crystal, symmetry, system, theory, remark, result, expt.
Sr2AuAs, R3m, -, PBEsol, -, shear modulus (Hill average) 15.15 GPa; Young's modulus (Hill average) 39.33 GPa; energy relative to the Fm-3m structure 133.3 meV/atom; Poisson's ratio (Hill average) 0.298; longitudinal speed of sound in a polycrystal 3.002 km/s, -
ordered K1.5Na0.5N2I, "Cm, #8", -, optB88-vdW, -, formation energy -0.84 eV/atom, -
AgCu3Ga2, "P3m1, #156", -, PET-OMat-S (machine-learned potential), -, bulk modulus 98 GPa, -
Ta2NiAl3, P63/mmc, -, EAM (force field), doubtful: it relaxed to a cell whose proportions differ from the given one's by over 8%, bulk modulus 124 GPa, -
Au2HgGeTe4, "I-42m, #121", "ε = +1% along [100], all other strain components zero", HSE06, -, "energy relative to the unstrained cell 0.637 meV/atom; uniaxial stress, positive in tension 0.648 GPa", -
Si2Ge3C, "Imm2, #44", -, optB88-vdW, doubtful: it includes the strain energy of another functional's geometry, energy of mixing from Si5C and Ge5C in the Imm2 structure 75.36 meV/atom, -
ZrCoGa5, "P4/mmm, #123", -, r²SCAN, -, computed band gap 0.00 eV, -
HfCrSi2C4, "P3m1, #156", -, r²SCAN, doubtful: the gap is so narrow that the bands may be inverted, mean electron effective mass 0.18 m_e, -
Mg2CuSn, "P4/mmm, #123", -, PBEsol, -, bulk modulus 58 GPa, -
strontium orthogermanate (Sr2GeO4), "P21/m, #11", -, r²SCAN, -, lowest optical phonon at the zone centre (negative if imaginary) -33.14 cm⁻¹; mean electronic relative permittivity 3.076; long-wavelength refractive index (mean over directions) 1.754, -
ordered Ga2Sb0.5As0.5Bi, "I-4, #82", -, HSE06, -, computed band gap 0.00 eV, -
CaIrO3-type magnesium metagermanate, -, -, r²SCAN, -, lattice constant a 2.809 Å; lattice constant b 9.342 Å; lattice constant c 6.931 Å; density 5.292 g/cm³; mean distance to the nearest neighbour 1.929 Å, "MgGeO3 (ilmenite, R-3): density = 4.97 g/cm³"
IrAsTe, "P213, #198", -, LDA, doubtful: it includes the strain energy of another functional's geometry, formation energy -0.45 eV/atom, -
Li2H4O2BrI, "Pmm2, #25", -, PBEsol, -, lowest optical phonon at the zone centre (negative if imaginary) 44.92 cm⁻¹; mean electronic relative permittivity 3.288; long-wavelength refractive index (mean over directions) 1.813, -
ordered Mg0.4Zn0.6S0.8Se0.2, "I-4m2, #119", -, PBEsol, -, shear modulus (Hill average) 24.12 GPa; Young's modulus (Hill average) 64.58 GPa; elastic constant C11 110.7 GPa; elastic constant C12 32.18 GPa; elastic constant C13 56.07 GPa, -
RbK2F3, "Immm, #71", -, PBEsol, -, lowest optical phonon at the zone centre (negative if imaginary) -85.21 cm⁻¹, -
In2Al2NSb3, P3m1, -, AM05, -, volume 27.0 Å³/atom, -
ScAgAlSn, "Pmmm, #47", -, WC, -, computed band gap 0.00 eV, -
Mg2ZrN2, "P-3m1, #164", uniaxially strained by -3% along [0001], r²SCAN, -, "density of states within about 0.2 eV of the Fermi level 0.221 states/eV per atom; energy relative to the unstrained cell 9.065 meV/atom; uniaxial stress, positive in tension -7.184 GPa", -
InGa2N2As, Imm2, +1.5% biaxial strain in the (001) plane, r²SCAN+D4, -, computed band gap 0.00 eV, -
1T-platinum disulphide, "P-3m1, #164", shear strain of +3.38% between the [1-100] and [0001] directions, HSE06+D3, -, mean distance to the nearest neighbour 2.369 Å; shortest distance from S to its first shell of neighbours 2.369 Å; longest distance from S to its first shell of neighbours 2.373 Å, -
YbCu2Si2, "I4/mmm, #139", -, MACE-MPA-0 (machine-learned potential), -, formation energy -0.48 eV/atom, -
YPd4Ag, "F-43m, #216", -, PBEsol, -, volume 17.0 Å³/atom, -
Ga2Al2N3As, Pmm2, -, SevenNet-l3i5 (machine-learned potential), doubtful: it relaxed to a cell whose proportions differ from the given one's by over 8%, formation energy -0.61 eV/atom, -
half-Heusler lithium zinc arsenide, "F-43m, #216", at p = 4.5 GPa, r²SCAN, -, computed smallest direct gap 1.587 eV, LiZnAs (F-43m) at ambient pressure: band gap = 1.5 eV (direct)
CaLaZn2As2, "P-3m1, #164", -, PET-OMat-S (machine-learned potential), without LO-TO splitting, highest zone-center phonon frequency 213 cm-1, -
KAuS2, "Pmmm, #47", -, PBEsol, -, shear modulus (Hill average) 9.35 GPa; Young's modulus (Hill average) 25.27 GPa; Poisson's ratio (Hill average) 0.351; longitudinal speed of sound in a polycrystal 2.899 km/s; transverse speed of sound in a polycrystal 1.391 km/s, -
SbTeSe4, P2/m, -, LDA, -, volume 24.9 Å³/atom, -
Ta4Zr2C3, "P3m1, #156", -, r²SCAN, -, formation energy -0.68 eV/atom, -
Cd2Sc3InO8, R-3m, -, r²SCAN+D3(BJ), without LO-TO splitting, highest zone-center phonon frequency 636 cm-1, -
TaMoRh6, "P-6m2, #187", -, SevenNet-0 (machine-learned potential), -, lowest optical phonon at the zone centre (negative if imaginary) 59.85 cm⁻¹, -
ZrRu4Al3, P4/mmm, -, HSE06, -, elastic constant C33 383.6 GPa; elastic constant C44 99.51 GPa; Poisson's ratio (Hill average) 0.285; longitudinal speed of sound in a polycrystal 6.498 km/s; transverse speed of sound in a polycrystal 3.565 km/s; elastic Debye temperature 489.2 K, -